Computed values

Compound  System  Method  Remark  Transition-state energy above the adsorbed reactants [eV]  Barrier height measured from the separated reactants [eV]  Reverse barrier from the adsorbed products [eV]
α-cristobalite SiO2(101) with 4.9 single silanols per nm²  reaction O-GaMe2* + MeNH2 → O-GaMe(NHMe)* + CH4 (co-reactant's ligand exchange; following O-H* + GaMe3 → O-GaMe2* + CH4; the grafted Ga is bonded to one O and one OH of the surface), 1.63 nm² cell  r²SCAN+rVV10  this method missed its lab check on barriers  1.29  0.09  0.49